1. MgV₂O₆ (magnesium metavanadate) (space group Pnma): r²SCAN bulk modulus B_0 109 GPa
2. Li2MnSi4O10 (space group P-1): r²SCAN bulk modulus B_0 48 GPa
3. cubic dititanium carbide: r²SCAN bulk modulus B_0 148 GPa
4. GaZn₂Nb (space group P4/mmm): r2SCAN+rVV10 bulk modulus B_0 145 GPa